Computed values

HSE06 run on strontiofluorite (strontium difluoride), (111) surface plane, film thickness 13.3 Å finished: electron affinity = 1.05 eV
LDA run on ordered ZnSe0.5Te0.5 [No. 6], neutral Te monovacancy (V_Te) (site 1 of 3), 24-atom cell, chemical potentials of the pure elements (remark: doubtful: it includes the strain energy of another functional's geometry) finished: defect formation energy = 3.62 eV
PBE run on ScAlCTe (11-20) [No. 160], film thickness 15.2 Å finished: electron affinity = 4.02 eV
PBE run on ordered AlP0.75Sb0.25 [No. 38], neutral P monovacancy (V_P) (site 1 of 2), 32-atom simulation cell (remark: doubtful) finished: net spin magnetic moment per cell = 0.040 Bohr magnetons, maximum local spin moment = 0.002 Bohr magnetons
PBE+D3(BJ) run on SnO (tin(II) oxide) [No. 31], 2D form, 4 layers thick finished: conduction-band effective mass = 0.30 m_e
MACE-MPA-0 (machine-learned potential) run on Y2Mn2AlSb (yttrium manganese aluminum antimonide) [No. 38] finished: lowest optical-branch frequency at the BZ center (negative for an imaginary mode) = 73.37 1/cm
r2SCAN run on Co2ZrSi2 (cobalt zirconium silicide) [No. 139] finished: near-Fermi-level density of states (DOS, window half-width ≈ 0.4 eV) = 0.487 states/eV per atom
rSCAN run on TiNbC2 [R-3m] (remark: doubtful: it includes the strain energy of another functional's geometry) finished: enthalpy of formation = -0.90 eV per atom
HSE06@PBE run on baddeleyite-type hafnium(IV) oxide (001), film thickness 10.5 Å finished: calculated band-gap energy = 6.10 eV [expt.: bulk HfO2 (monoclinic, P21/c): band gap 5.8 eV]
r²SCAN+D3(BJ) run on In3Al3SbP2As3 [No. 157] finished: bulk elastic modulus = 69 GPa
PBEsol run on NiH [Fm-3m], (001) surface, 7.3 Å film (remark: doubtful) finished: near-Fermi-level density of states (DOS, window half-width ≈ 0.2 eV) = 0.513 states/eV per atom
LDA run on Ru-Ir-Cu-Al compound Ru4IrCu3Al6 [No. 38], substitutional Ga on the Al site (Ga_Al) (site 3 of 6), dopant: Ga, 8.33% finished: near-Fermi-level density of states (DOS, window half-width ≈ 0.4 eV) = 0.500 states/eV per atom
LDA run on Ge5Si [P3m1], Ga substituting for Ge (site 7 of 10), 2.5% Ga finished: calculated energy of the lowest unoccupied state relative to the highest occupied state = 0.000 eV
PBE run on Ga3PAsSb [Cm] (remark: without LO-TO splitting) finished: highest Γ-point phonon frequency = 333 1/cm
rev-vdW-DF2 run on SnGeBi4Te8 [C2/m], sheet, 2 layers finished: average nearest-neighbour interatomic distance = 3.062 angstrom, thickness between the outermost atoms = 25.14 angstrom, mean interlayer distance = 13.94 angstrom
PBE run on SnSi5C6 [No. 156], substitutional Al on the Si site (Al_Si) (site 1 of 5), 1 out of 15 finished: unit-cell edge length a = 3.180 angstrom, c-axis length = 15.77 angstrom, average distance from the dopant site to its 4 nearest neighbors = 2.012 angstrom, volume change per atom = 0.797 %
MACE-MPA-0 (machine-learned potential) run on ordered Sc0.5In0.5N [No. 12] finished: bulk elastic modulus = 172 GPa
PBEsol run on Ru-Cu-Al compound RuCuAl4 [No. 97] finished: unit-cell edge length a = 5.951 angstrom, c-axis length = 5.101 angstrom
LDA run on Rb-Bi compound Rb3Bi, (0001)-oriented film, ~12 Å thick finished: electron affinity = 2.36 eV
PBE run on ScB2 (scandium diboride), (11-20)-oriented film, approximately 11 Å thick, with Hf on the outermost Sc sites finished: near-Fermi-level density of states (DOS, window half-width ≈ 0.2 eV) = 0.420 states/eV per atom
vdW-DF-C09 run on ordered Ta0.4Nb0.6N [No. 38], substitutional C on the N site (C_N) (site 1 of 3), dopant: C, 10% (remark: doubtful) finished: near-Fermi-level density of states (DOS, window half-width ≈ 0.4 eV) = 0.218 states/eV per atom
PBE run on wurtzite aluminium arsenide (11-20), film thickness 12.1 Å finished: electron affinity = 3.82 eV [expt.: AlAs (F-43m): electron affinity 3.5 eV (approximate value)]
r2SCAN run on CuHg3S4 (copper mercury sulfide) [No. 25], substitutional Ga on the Hg site (Ga_Hg) (site 2 of 2), dopant: Ga, 16.7% (remark: doubtful: the average over energy may be far from the value at the Fermi level itself, and can even change the other way) finished: near-Fermi-level density of states (DOS, window half-width ≈ 0.4 eV) = 0.243 states/eV per atom
PBEsol run on ZrSiN2F2, (010)-oriented film, around 7 Å in thickness, indices relative to the ordered structure's axes, outermost F exchanged for Br finished: electron affinity = 3.03 eV
r2SCAN run on Hf2Ti4C3N3 [No. 8] finished: near-Fermi-level density of states (DOS, window half-width ≈ 0.4 eV) = 0.285 states/eV per atom
LDA run on PdPtCl4 (palladium platinum chloride) [No. 7], 2D form, 2 layers thick finished: ionisation energy = 6.53 eV
r2SCAN run on Li2SiO3 (dilithium metasilicate) [No. 36], (110) surface plane, film thickness 4.6 Å finished: surface formation energy = 1.68 J/m²
HSE06@PBE run on LiGaO2 (lithium metagallate) [No. 123], (110) surface plane, film thickness 6.4 Å finished: ionisation energy = 6.95 eV
r2SCAN run on beta′-CuZn finished: near-Fermi-level density of states (DOS, window half-width ≈ 0.2 eV) = 0.241 states/eV per atom, avg. Fermi velocity v_F = 13.35 10⁵ m/s
PBE run on TiGeSi (001) [No. 15], film thickness 10.9 Å finished: surface formation energy = 1.67 J/m²
PBEsol run on ThReB4 (thorium rhenium boride) [No. 65], (010) surface plane, film thickness 4.8 Å finished: near-Fermi-level density of states (DOS, window half-width ≈ 0.2 eV) = 0.783 states/eV per atom
PBE run on TiVO4 [I-4m2] finished: near-Fermi-level density of states (DOS, window half-width ≈ 0.2 eV) = 0.538 states/eV per atom, spin polarization near the Fermi level = 97.90 %, maximum local spin moment = 0.808 Bohr magnetons